DFT results

Crystal	Space group	Case	Theory	Remark	Result
CaCu2O3	Pmmn	(100) surface, 4.1 Å film	DFT-HSE06	doubtful: this k-mesh is coarse for a metal	electron affinity 4.2 eV
PuRh3	Pm-3m	(111) surface, 6.8 Å film	DFT-HSE06	-	N(E) within ~0.2 eV of EF 0.932 states/eV per atom
trigonal Ba2F6Mg	P-3m1	(10-10) face, d_slab = 5.0 Å	DFT-HSE06	-	mean NN distance 2.152 Å; slab thickness between the outermost nuclei 3.371 Å; minimum atomic pair distance r_min 1.957 Å
Pd8Te	I4/mmm	-	r²SCAN+SOC	doubtful: it includes the strain energy of another functional's geometry	formation enthalpy -0.1 eV/atom
tetragonal actinium oxybromide (AcOBr)	P4/nmm	(101) face, d_slab = 11.1 Å	HSE12s	-	calculated Eg 4.1 eV
monoclinic La3Pd4Zn4	C2/m	germanium substituting for zinc (GeZn), 1 of 12 replaced	BEEF-vdW	doubtful: it includes the strain energy of another functional's geometry	energy of substitution -0.3 eV
cubic Se3Sn4Te	Pm-3m	-	DFT-PBEsol	-	formation enthalpy -0.4 eV/atom
Bi3SbS6	-	(110) film, about 8 Å thick (on the ordered crystal's own axes), with O for the outermost S	HSEsol	-	calculated smallest direct gap 1.706 eV
Al2Ba3GeSi	-	slab cut parallel to the (100) plane, ca. 11 Å thick, in the ordered crystal's own setting, outermost Al sites occupied by Cd	DFT-r2SCAN	-	N(E) within ~0.2 eV of EF 0.704 states/eV per atom
hexagonal GaNiTi	P-62m	(10-10) face, d_slab = 5.8 Å	SevenNet-0 (machine-learned potential)	-	surface energy γ 1.8 J m-2
tetragonal As4BeMgSi2	I-4	antimony substituting for silicon (SbSi) (site 2 of 2), 1 of 16 replaced	r²SCAN+SOC	doubtful: it includes the strain energy of another functional's geometry	energy of substitution 1.4 eV
cubic PtTi3	Pm-3n	molybdenum substituting for platinum (MoPt), 1 of 8 replaced	DFT-HSE06	-	energy of substitution 3.5 eV